Calculated properties

- Al,Sc-codoped m-Hf₀.₅Zr₀.₅O₂ (P21/c), 6.25% Al and 6.25% Sc per cation site, compensating V_O on 3.12% of O sites, cell and ions relaxed to zero stress, single Hf₁₄Zr₁₄Al₂Sc₂O₆₂ SQS cell: r2SCAN+rVV10 (remark: not checked against measurements) calculated bandgap (counting any defect levels) 4.1 eV